Computed values

Formula; Space group; System; measured; Method; Remark; Result
hexagonal La2O3; -; Mo_La center; -; DFT-HSE06; "less sure for a partly filled d or f shell; r2SCAN misplaces the host's 4f levels; the carriers may be the host's own; a charge may not be stable; the host's gap may be too narrow"; "transition level (4+/3+) above E_v 0.53 eV; transition level (4+/3+) below E_c 4.75 eV"
wurtzite AlN; -; Si_N center, most favourable atomic arrangement for each defect charge; AlN (P63mc): defect level below the conduction band = 250 meV (for Si, donor, activation energy); DFT-HSE06; not checked against measurements; "donor level (+/0) above E_v 2.28 eV; pressure dependence of the (+1/0) level above E_V, d(E_T − E_V)/dP 10 meV/GPa; pressure coefficient of the depth of the (+1/0) charge transition level below the conduction band edge 34 meV/GPa"
zinc-blende GeSi; F-43m; B on Si's site; -; DD-RSH-CAM + a hydrogenic model with r2SCAN's band mass; this method missed its lab check; "acceptor level (0/−) above E_v 0.03 eV; acceptor level (0/−) below E_c 0.98 eV"
zinc-blende AlAs; F-43m; I on As's site; -; DFT-HSE06; a charge may not be stable; "double donor level (2+/+) above E_v 1.70 eV; double donor level (2+/+) below E_c 0.39 eV; donor level (+/0) above E_v 1.79 eV; donor level (+/0) below E_c 0.30 eV"